When Cs2 S4 Sc1 Tl1 (Fddd) is calculated with r2SCAN+rVV10, the S quadrupolar coupling magnitude is 22.4 MHz and the frequency of the uppermost S NQR line is 11.2 MHz.